Simulation summary

Q: What does PBEsol ΔSCF on r2SCAN+rVV10 geometries give for a surface Zn atom (bonded to 3 O, and to Cl of the adsorbate; 1.6 Å below the adsorbate-free surface's top heavy atom) beside reacted SiMe3Cl (split into C3H10OSi (with OH from the slab, with no bond to the surface) and Cl (on Zn)) on wurtzite ZnO(10-10) hydroxylated to 3.0 terminal and 3.0 bridging OH plus 3.0 adsorbed H<sub>2</sub>O per nm² (θ = 0.75 nm⁻²) (remark: its lab check passed, but had no case like this; its calibration, in a metal, may not carry over; other products may be lower)?
A: The Zn 2p3/2 core ionization energy (relative to the vacuum level of the surface with no adsorbate, calibrated using one experimental peak) is 1026.14 eV.

Q: What does HSE06 ΔSCF on r2SCAN+rVV10 geometries give for a Zn atom (in C2H5Zn; bonded to C, and to 2 N of the surface) of reacted ZnEt2 (split into C2H5Zn (on N) and C2H5 (on Si)) on bare β-Si3N4(10-10) (coverage 0.76 per nm²) (remark: its lab check passed, but had no case like this; its calibration, in a metal, may not carry over; other products may be lower)?
A: The Zn 2p3/2 core ionization energy (relative to the vacuum level of the surface with no adsorbate, calibrated using one experimental peak) is 1027.16 eV.